Within r2SCAN meta-GGA, ordered Ag3Ga0.5Al0.5 [R-3] is found to have a mean Bader charge (Ag) of -0.24 e, a mean Bader charge (Ga) of 0.31 e and a mean Bader charge (Al) of 1.13 e.
Within HSE06 hybrid DFT, ordered Na0.5Li1.5PaS3 [C2/m] is found to have a sizes of the largest moments within atomic spheres (Pa) of 0.88 μB.
Sr10Co2Fe3Mo5O30 [P-1] was studied in HSE06 hybrid DFT, where its sizes of the largest moments within atomic spheres (Fe) equals 3.55 μB and its sizes of the largest moments within atomic spheres (Co) equals 2.63 μB.
LaSnB12 [Fm-3m] was studied in r2SCAN meta-GGA, where its bulk modulus equals 168 GPa.
CaCo2In3 [Cmcm] was studied in r2SCAN meta-GGA, where its nearest neighbours (Co–In) equals 2.67 Å and its nearest neighbours (Ca–Co) equals 3.12 Å.
Cr2RuN [R3m] was studied in r2SCAN meta-GGA, where its mean Bader basin volume (Cr) equals 9.1 Å³, its mean Bader basin volume (Ru) equals 16.4 Å³ and its mean Bader basin volume (N) equals 9.0 Å³.
Sc2GeO5 [C2/c] was studied in r2SCAN meta-GGA, where its elastic constant (C44) equals 62.1 GPa, its elastic constant (C55) equals 71.9 GPa, its elastic constant (C66) equals 47.3 GPa, its elastic constant (C15) equals -17.6 GPa, its elastic constant (C25) equals -5.0 GPa and its elastic constant (C35) equals 9.9 GPa.
Mg2Ir3Si [R-3m] was studied in r2SCAN meta-GGA, where its permittivity at 633 nm (ε1) equals -0.42 and its permittivity at 633 nm (ε2) equals 24.
cubic strontium disilicide was studied in r2SCAN meta-GGA, where its electrons per atom (filled shells, Si 3p) equals 3.3 and its band centre from the Fermi level (filled shells, Si 3p) equals -3.60 eV.
C11H10Cu2I2N2S [P-1] was studied in r²SCAN+rVV10, where its electrons per atom (filled shells, C 2p) equals 2.6, its band centre from the valence band top (filled shells, C 2p) equals -6.17 eV, its electrons per atom (filled shells, S 3p) equals 3.9, its band centre from the valence band top (filled shells, S 3p) equals -5.24 eV, its electrons per atom (filled shells, I 5p) equals 5.6 and its band centre from the valence band top (filled shells, I 5p) equals -2.27 eV.
Within r²SCAN+U+rVV10, KLi2TiCl6 [P-1] is found to have a Curie Weiss temperature of 0.35 K.
Y2Nb4In3C3 [C2/c] was studied in r2SCAN meta-GGA, where its states at the Fermi level per eV per atom of its element (Y 4d) equals 0.58, its states at the Fermi level per eV per atom of its element (Nb 4d) equals 0.74, its states at the Fermi level per eV per atom of its element (In 5s) equals 0.042, its states at the Fermi level per eV per atom of its element (In 5p) equals 0.20 and its states at the Fermi level per eV per atom of its element (C 2p) equals 0.080.